Calculated properties

When Pt [Fm-3m] is calculated with r²SCAN, the average DOS within approximately ±0.4 eV of the Fermi level is 1.463 states/eV per atom, the ħω_p (directional average) is 8.816 eV and the direction-averaged ρλ is 3.608 10⁻¹⁶ Ω m². When it is measured, the plasma energy is 6.6 eV (300 K, infrared Drude fit). We ran MACE-MPA-0 (machine-learned potential) on trigonal ScCu$_{2}$InO$_{4}$ [P-3m1, #164] and found that its V/N is 13.7 Å3/atom. When tetragonal SnCuO$_{2}$ [P4mm, #99] is calculated with r²SCAN+D3(BJ), the heat of formation is -0.90 eV/atom. When ZrSe2 [P21/c] is calculated with r²SCAN, the V/N is 23.8 Å3/atom. We ran GGA-PBE on a rhombohedral ZnSiBi$_{2}$(11-20) slab [R3m, #160] (t$_{film}$ = 6.8 Å) and found that its average nearest-neighbour interatomic distance is 2.660 Å, its vertical distance between the film's topmost and bottommost nuclei is 5.260 Å and its smallest interatomic separation is 2.402 Å. When a monoclinic NaCuO$_{2}$(010) slab [C2/m, #12] (t$_{film}$ = 8.3 Å) is calculated with GGA-PBE, the calculated bandgap is 0.53 eV. We ran GGA-PBEsol on a neutral Mn-on-Bi antisite in a sheet of MnBi2Te4 (28-atom cell) (remark: doubtful) and found that its E$_{vac}$ − E$_{F}$ is 4.66 eV. We ran GGA-PBEsol on the (100) surface of C54 TiSi2 [Fddd] (4.8 Å film) and found that its average nearest-neighbour interatomic distance is 2.454 Å, its vertical distance between the film's topmost and bottommost nuclei is 3.454 Å and its smallest interatomic separation is 2.432 Å. We ran PET-OMAD-S (machine-learned potential) on orthorhombic YSc$_{4}$N$_{5}$ [Immm, #71] and found that its V/N is 11.8 Å3/atom. We ran PET-MAD-S 1.6 (machine-learned potential) on Mg3InPt4Zn4 [Pmm2] and found that its heat of formation is -0.63 eV/atom. When $\mathrm{Ge_{Ga}}$ (site 3 of 6) in trigonal Ga$_{3}$N$_{2}$P [P3m1, #156] (site fraction 1/18) is calculated with r²SCAN, the average DOS within approximately ±0.4 eV of the Fermi level is 0.102 states/eV per atom. We ran RPBE on a tetragonal KO$_{4}$Br(001) slab [I4$_{1}$/a, #88] (t$_{film}$ = 6.5 Å) and found that its calculated bandgap is 3.41 eV. We ran DFT-LDA on the (100) surface of SrAg2AlSb [I4mm] (6.7 Å film) and found that its γ$_{surf}$ is 0.95 J m-2. We ran DFT-LDA on a sheet of TaTiS2Se2 [C2/m] (2 layers) and found that its average DOS within approximately ±0.2 eV of the Fermi level is 0.458 states/eV per atom. When a (100) slab of TiCu (thickness ≈ 8 Å, Ag substituted for the outermost Cu) is calculated with vdW-DF-cx, the calculated bandgap is 0.00 eV. When the (110) surface of zinc-blende AlP [F-43m] (9.7 Å film) is calculated with PBE0@PBE, the electron affinity χ is 4.25 eV. When triclinic Ba$_{2}$Sr$_{2}$Hf$_{3}$ZrO$_{12}$ [P-1, #2] is calculated with r²SCAN, the energy relative to the composition-weighted average of BaSrHf$_{2}$O$_{6}$ and BaSrZr$_{2}$O$_{6}$ in their Cmcm forms is 0.407 meV per atom. When monoclinic Li$_{3}$Al$_{2}$GaO$_{6}$ [C2/m, #12] is calculated with MACE-MPA-0 (machine-learned potential), the bulk elastic modulus is 151 GPa. When In6Se5S [Cm] is calculated with PBE+D3(BJ), the electron effective mass is 0.08 mₑ. When a tetragonal Fe$_{2}$CoPd(110) slab [P4/mmm, #123] (t$_{film}$ = 5.8 Å) is calculated with GGA-PBE, the average nearest-neighbour interatomic distance is 2.464 Å, the vertical distance between the film's topmost and bottommost nuclei is 3.950 Å and the smallest interatomic separation is 2.369 Å. When hexagonal Mn$_{3}$Ir [P6$_{3}$/mmc, #194] is calculated with PET-OMat-S (machine-learned potential), the V/N is 11.6 Å3/atom. We ran r²SCAN on rhombohedral Cd$_{3}$BeS$_{3}$Se [R3m, #160] and found that its a is 8.007 Å and its lattice parameter c is 9.934 Å. When a hexagonal CoAg(11-20) slab [P-6m2, #187] (t$_{film}$ = 4.1 Å) is calculated with GGA-PBE, the γ$_{surf}$ is 1.14 J m-2. We ran PBE+D3(BJ) on $\mathrm{V_{I}}$ (q = 0) in trigonal HfAsI [P3m1, #156] ((0001) biaxial strain ε = -1% (indexed on the ordered crystal's axes), 27 atoms per cell) and found that its average nearest-neighbor outward relaxation at the defect site is 0.058 Å and its largest host-atom relaxation distance is 0.059 Å.